monoclinic BaHgI2O2Pb (Cm) / r2SCAN+rVV10 / theoretical smallest direct gap 2.85 eV / theoretical band-gap energy (incl. SOC) 2.24 eV
Na2PtSe2 (Cmc21) / HSE06 / theoretical smallest direct gap 2.40 eV / theoretical band-gap energy (incl. SOC) 1.82 eV / theoretical lowest direct bandgap including spin-orbit interaction 2.28 eV
AuSbSe2 (R-3m) / HSE06 / theoretical smallest direct gap 1.84 eV / theoretical band-gap energy (incl. SOC) 0.77 eV / theoretical lowest direct bandgap including spin-orbit interaction 1.81 eV
Na2TlPaTe4 (P2/m) / HSE06 / theoretical smallest direct gap 1.31 eV / theoretical band-gap energy (incl. SOC) 0.78 eV / theoretical lowest direct bandgap including spin-orbit interaction 1.08 eV
triclinic Ca2N3W (P-1) / HSE06 / theoretical smallest direct gap 1.86 eV / theoretical band-gap energy (incl. SOC) 1.76 eV / theoretical lowest direct bandgap including spin-orbit interaction 1.86 eV
monoclinic F5Ge2O (C2/m) / HSE06 / theoretical smallest direct gap 5.76 eV / theoretical band-gap energy (incl. SOC) 5.17 eV
trigonal CsO8S2V (P-3) / HSE06 / theoretical smallest direct gap 3.45 eV
triclinic C18H10F2N2O4 (P-1) / HSE06 / theoretical smallest direct gap 2.27 eV / theoretical band-gap energy (incl. SOC) 2.15 eV